Calculated properties

compound & space group & case & functional & remark & result \\
\hline
scandium(III) telluride & No. 12 & $\mathrm{Te_{i}}$[0] defect, 30-atom simulation cell, Te-rich chemical potentials & PET-MAD-S 1.6 (machine-learned potential) & - & formation energy 1.93 eV \\
IrTi$_{2}$WO$_{8}$ & No. 35 & $\mathrm{F_{O}}$ defect (site 2 of 4), doped with 6.25% fluorine & DFT (PBEsol) & - & density of states within about 0.4 eV of the Fermi level 0.295 states/eV per atom \\
Zn$_{3}$Si$_{2}$GeP$_{6}$ & No. 5 & - & DFT (r2SCAN) & - & formation energy -0.32 eV per atom \\
Mo$_{4}$WS$_{4}$Se$_{6}$ & No. 8 & 2D sheet, 2-layer-thick film & MACE-MPA-0+D3(BJ) (machine-learned potential) & - & cleavage energy 0.52 J/m² \\
CaSr$_{2}$As$_{2}$O$_{8}$ & No. 166 & - & evGW@r2SCAN & - & calculated band gap 7.75 eV \\
Bi$_{2}$Li$_{4}$NaCs & No. 156 & - & DFT-LDA & doubtful: it includes the strain energy of another functional's geometry & energy of mixing from CsNa5Bi2 and CsLi5Bi2 in the P3m1 structure 3.335 meV/atom \\
VIr3 & Pm-3m & Pd substituting for Ir, 1 in 24 & DFT (r2SCAN) & - & substitution energy 0.71 eV \\
Pb$_{6}$S$_{2}$Se$_{3}$Te & No. 156 & $\mathrm{Se_{S}}$[0] defect (site 1 of 2), vs. pure elements, 36 atoms/cell & DFT-LDA & doubtful: it includes the strain energy of another functional's geometry & formation energy 0.05 eV \\
Mo$_{5}$Nb$_{2}$Ta & No. 139 & $\mathrm{Mo_{Nb}}$[0] defect, vs. pure elements, 32 atoms/cell & DFT (r2SCAN) & - & formation energy 0.15 eV \\
ordered Hg$_{0.875}$Zn$_{0.125}$Te & No. 38 & $\mathrm{V_{Te}}$[0] defect (site 4 of 5), vs. pure elements, 32 atoms/cell & MACE-MPA-0 (machine-learned potential) & - & formation energy 1.27 eV \\
alpha-diplatinum silicide & - & $\mathrm{Sb_{Pt}}$ defect, site fraction 1/16 & DFT (r2SCAN) & - & lattice constant a 3.969 Å; lattice constant c 6.054 Å; mean distance from the doped site to its 10 nearest neighbours 2.783 Å; change in volume per atom 2.889 % \\
Sn$_{2}$InMg$_{9}$ & No. 123 & $\mathrm{Pb_{In}}$ defect, site fraction 1/4 & DFT (r2SCAN) & - & density of states within about 0.4 eV of the Fermi level 0.361 states/eV per atom \\
Ac2MnO2Se2 & P-1 & neutral Ac vacancy, 28-atom cell & DSH & - & calculated widest gap near the Fermi level 1.804 eV; calculated gap between filled and empty levels 1.804 eV; net spin moment of the cell 1 μB; largest spin moment on one atom 4.357 μB \\
Ir$_{2}$SrSi$_{2}$ & No. 139 & $\mathrm{Ir_{i}}$[0] defect, vs. pure elements, 25 atoms/cell & DFT (PBEsol) & - & formation energy 2.64 eV \\
Co4PtNi3 & R3m & (11-20) surface, 5.1 Å film & DFT (r2SCAN) & - & surface energy 2.26 J/m² \\
CsNa2H2F & Immm & (010) surface, 11.5 Å film & PBEsol+D3 & - & calculated band gap 2.94 eV \\